r2SCAN+D4 predicts that Cd9ZnHg2S12 (space group Cm) has a hole effective mass (harmonic mean over directions) of 0.357 m₀.